DFT results

initially bare Mo(110), then modified (added Br: 7.2 per nm²), recoil ejection of MoBr from the surface, kick along the outward normal to the group MoBr as a whole with ligands that it shared with its neighbours, which has 10 Mo-Mo, 1 Mo-Br and 2 Br-Mo bonds to the surface and whose Mo lies 2.07 Å below the highest atom, 0.84 nm² cell at 0 K, one trajectory after a recoil of 11.04 eV | r2SCAN molecular dynamics | MoBr height at 164.98 fs relative to its initial position 3.54 Å | MoBr height at 207.86 fs relative to its initial position 4.00 Å | MoBr height at 269.58 fs relative to its initial position 4.51 Å | MoBr height at 364.18 fs relative to its initial position 5.01 Å